Calculated properties

Crystal	Space group	Functional	Result
Ag$_2$Au$_3$	I4/mmm	r2SCAN	EPC constant λ 0.20; Σλ_ν/λ for the three lowest phonon branches (ν = 1–3) 29 %; T$_c$ 0.00 K; superconducting critical temperature T$_c$ (anisotropic calculation) 0.00 K; electronic heat capacity coefficient renormalised by electron-phonon coupling 3.7 mJ/(K² mol of formula units); D(E$_F$) including both spins 0.26 per eV per atom
SrPdIn	Pnma	r2SCAN	EPC constant λ 0.30; Σλ_ν/λ for the three lowest phonon branches (ν = 1–3) 22 %; T$_c$ 0.00 K; superconducting critical temperature T$_c$ (anisotropic calculation) 0.00 K; electronic heat capacity coefficient renormalised by electron-phonon coupling 4.3 mJ/(K² mol of formula units); D(E$_F$) including both spins 0.46 per eV per atom
Sc$_5$Bi$_4$Se	I4/mmm	r2SCAN	EPC constant λ 0.37; Σλ_ν/λ for the three lowest phonon branches (ν = 1–3) 27 %; T$_c$ 0.00 K; superconducting critical temperature T$_c$ (anisotropic calculation) 6.0 K; electronic heat capacity coefficient renormalised by electron-phonon coupling 9.3 mJ/(K² mol of formula units); D(E$_F$) including both spins 0.29 per eV per atom
orthorhombic Mo$_2$NiB$_2$	-	r2SCAN	EPC constant λ 0.25; Σλ_ν/λ for the three lowest phonon branches (ν = 1–3) 31 %; T$_c$ 0.00 K; superconducting critical temperature T$_c$ (anisotropic calculation) 0.00 K; electronic heat capacity coefficient renormalised by electron-phonon coupling 4.8 mJ/(K² mol of formula units); D(E$_F$) including both spins 0.32 per eV per atom
Sc$_2$MgIr$_4$In	P4/mmm	r2SCAN	EPC constant λ 0.14; Σλ_ν/λ for the three lowest phonon branches (ν = 1–3) 25 %; T$_c$ 0.00 K; superconducting critical temperature T$_c$ (anisotropic calculation) 0.00 K; electronic heat capacity coefficient renormalised by electron-phonon coupling 6.8 mJ/(K² mol of formula units); D(E$_F$) including both spins 0.32 per eV per atom
PtSbSe	P2$_1$3	PBEsol + SOC	EPC constant λ 0.49; Σλ_ν/λ for the three lowest phonon branches (ν = 1–3) 17 %; T$_c$ 0.74 K; superconducting critical temperature T$_c$ (anisotropic calculation) 0.90 K; McMillan T$_c$ 0.86 K; superconducting transition temperature from the Allen–Dynes formula 0.88 K
Y$_6$In$_3$O$_2$	I4/mmm	r2SCAN	EPC constant λ 0.21; Σλ_ν/λ for the three lowest phonon branches (ν = 1–3) 30 %; T$_c$ 0.00 K; superconducting critical temperature T$_c$ (anisotropic calculation) 0.00 K; electronic heat capacity coefficient renormalised by electron-phonon coupling 13 mJ/(K² mol of formula units); D(E$_F$) including both spins 0.41 per eV per atom
YAg$_2$Si$_2$	I4/mmm	r2SCAN	EPC constant λ 0.20; Σλ_ν/λ for the three lowest phonon branches (ν = 1–3) 17 %; T$_c$ 0.00 K; superconducting critical temperature T$_c$ (anisotropic calculation) 0.00 K; electronic heat capacity coefficient renormalised by electron-phonon coupling 2.7 mJ/(K² mol of formula units); D(E$_F$) including both spins 0.19 per eV per atom